DFT results

According to GGA-PBEsol, Hf2IrAl3 (space group P63/mmc) has a B_0 of 162 GPa. At the HSE level, Cu(Ir) in D019 Ir₃W (on 1 of 18 sublattice sites) shows an energy of substitution of 1.25 eV.